Computed values

- ordered AlSe₀.₇₅S₀.₂₅ in Pm: PBE+D3(BJ) average volume per atom 24 A^3/atom
- anhydrite II (calcium sulphate), -1.6% uniaxial strain parallel to [100]: DFT-LDA hole effective mass mh* harmonically averaged over directions 2.919 m_0, strain energy Es 1.566 meV atom⁻¹, uniaxial stress (tension positive) -2.643 GPa
- Ta₂Nb₂AsP₃ in Pmm2, -2.4% uniaxial strain parallel to [100]: r2SCAN meta-GGA (remark: doubtful: the k-mesh, or the interpolation on it, may be too coarse) DOS within ~0.2 eV of EF 0.107 states/eV per atom
- cesium sodium lanthanum chloride (Cs₂NaLaCl₆) in P4/mmm, at 2 gigapascals: r2SCAN meta-GGA CBM effective mass 1.80 m_0
- Co₃Pd₃In₂Bi₂ in Pmm2, +1% (010) biaxial strain: DFT (PBEsol) unit cell dimension a 4.432 Å, b 5.271 Å, lattice constant c 7.684 Å, theoretical density 10.58 g cm⁻³, nearest-neighbor distance averaged over all atoms 2.533 Å, d_min(Co–first shell) 2.427 Å
- CaZrRh2In10 in Pmmm, -3.6% uniaxial strain along [001]: r2SCAN meta-GGA DOS within ~0.4 eV of EF 0.361 states/eV per atom
- ordered FeS₀.₅Te₀.₅ in P-6m2: SevenNet-l3i5 (machine-learned potential) (remark: doubtful: it relaxed to a cell whose proportions differ from the given one's by over 8%) average volume per atom 17 A^3/atom
- Ta₃Nb₃C₂N₄ in Cm, at 2.5 gigapascals: DFT (PBEsol) longest Nb–neighbour distance in the first coordination sphere 2.226 Å, relative change in volume ΔV/V0 -0.717 %